First-principles data

Within r2SCAN+SOC, FeRhSi2 (space group P4/mmm) is found to have a magnetic moment of 0.30 μB per atom.
Within PBEsol, zinc-blende InP (-1% biaxial strain in the (110) plane) is found to have a lowest optical phonon frequency at Γ (imaginary shown as negative) of 299.2 1/cm.
Within SCAN+rVV10, Zr3Cd (space group Pm-3m) is found to have a density of states within about 0.2 eV of the Fermi energy of 0.843 states/eV per atom and a mean Fermi velocity ⟨vF⟩ of 3.002 10⁵ m/s.
InAl4N5 (space group I-4) was studied in PET-OMAD-S (machine-learned potential), where its volume per atom equals 11.3 Å³/atom.
Within DD-r2SCANH, CdMgZnSSe2 (space group Cc) (-0.75% uniaxial strain along [010]) is found to have a calculated energy band gap of 3.31 eV.
NiSn (space group P6_3/mmc) was studied in RPA@r2SCAN, where its enthalpy of formation equals -0.26 eV atom⁻¹. Measurements on NiSn (phase not stated) find a formation enthalpy of -62.7 kJ/mol (298 K).
Ag3Cd2BiO6 (space group C2/m) (-2% biaxial strain in the (010) plane) was studied in r²SCAN, where its calculated energy band gap equals 0.00 eV.
Within rVV10, Ba2SrMg2P4 (space group C2/m) (remark: doubtful: it includes the strain energy of another functional's geometry) is found to have an enthalpy of formation of -1.02 eV atom⁻¹.